Simulation summary

a-GaZnO (Ga:Zn = 1:5), Zn atom (bonded to 4 O; 3.73 Å from the defect) at interstitial H (charge -1; as a hydroxyl; nearest metals Ga at 2.4 Å, Zn at 2.6 Å, Zn at 2.7 Å, Zn at 2.8 Å and Zn at 2.8 Å); r2SCAN meta-GGA (remark: not checked against measurements; a learned potential made the glass; metals trap two of the electrons, and in HSE06 such forms are almost never as stable as charge +1; includes a lasting rearrangement of the glass; without the cell's charged background, about 0.2 eV higher per unit of positive charge; with the core hole its sign may differ); initial-state contribution to the Zn 1s binding energy shift from the average over Zn atoms in the defect-free film: 0.21 eV; defect-induced initial-state shift in the Zn 1s binding energy of the same atom: 0.02 eV
a-GaZnO (Ga:Zn = 1:2), Zn atom (bonded to 4 O; 3.87 Å from the defect) at an O vacancy (charge +2; the missing O was bonded to 1 Ga and 2 Zn; nearest metals Zn at 1.8 Å, Ga at 1.9 Å, Zn at 2.2 Å, Ga at 3.1 Å and Zn at 3.4 Å); r2SCAN meta-GGA (remark: not checked against measurements; a learned potential made the glass; includes a lasting rearrangement of the glass; without the cell's charged background, about 0.2 eV higher per unit of positive charge; with the core hole its sign may differ); initial-state contribution to the Zn 1s binding energy shift from the average over Zn atoms in the defect-free film: 0.14 eV; defect-induced initial-state shift in the Zn 1s binding energy of the same atom: 0.06 eV